Calculated properties

rhombohedral Zr8PdP4Se8 in R3m, rhombohedral, (0001) face | r2SCAN | E_ads(F) from r2SCAN: 0.71 eV
Zr3Te4 in P63/m, (10-10) surface, slab: large | r2SCAN | E_ads(F) from r2SCAN: -3.45 eV
FeB in Cmcm, (010) surface, slab: large | r2SCAN | E_ads(F) from r2SCAN: -0.45 eV
rhombohedral Hf8PdGe4Te8 in R3m, rhombohedral, (0001) face | r2SCAN | E_ads(F) from r2SCAN: 0.35 eV
MoB in I41/amd, (114) surface, slab: large | r2SCAN | E_ads(F) from r2SCAN: -1.89 eV
tetragonal CoTi5Sb2 in I4/mcm, tetragonal, (100) face | r2SCAN | E_ads(F) from r2SCAN: -2.85 eV
trigonal Ti6O2N in P-31m, trigonal, (2-1-11) face | r2SCAN | E_ads(F) from r2SCAN: -3.02 eV
tetragonal Al2Au2Fe in I4/mmm, tetragonal, (001) face, slab: large | r2SCAN | E_ads(F) from r2SCAN: 0.57 eV